Calculations on orthorhombic TiAlTlO$_{4}$ (Imm2) with r2SCAN yield a formation energy of -2.74 eV per atom.